{"formula": "w-AlN", "case": "V_Al–Hf_Al, charge 0, spin 1, about Cs symmetry, nucleus: N with 4 Al at 1.89 to 1.90 Å, 2.89 Å from the atom with the most spin, mean of 2 alike", "xc": "hybrid DFT (HSE06)", "nitrogen-14 hyperfine interaction tensor eigenvalue closest to zero [MHz]": 0.87, "¹⁴N A-tensor eigenvalue of intermediate magnitude [MHz]": 0.87, "largest-magnitude principal value of the ¹⁴N hyperfine tensor [MHz]": 3.79, "core spin-polarisation contribution to the ¹⁴N Fermi contact term [MHz]": -0.87}
{"formula": "wurtzite GaN", "case": "Mn_Ga–In_Ga, charge -1, spin 5/2, about Cs symmetry, nucleus: N with 2 Ga at 1.88 to 1.89 Å, 1 Mn at 2.06 Å and 1 In at 2.08 Å, 2.06 Å from the atom with the most spin", "xc": "hybrid DFT (HSE06)", "nitrogen-14 hyperfine interaction tensor eigenvalue closest to zero [MHz]": 1.12, "¹⁴N A-tensor eigenvalue of intermediate magnitude [MHz]": 1.26, "largest-magnitude principal value of the ¹⁴N hyperfine tensor [MHz]": 2.16, "core spin-polarisation contribution to the ¹⁴N Fermi contact term [MHz]": -0.34}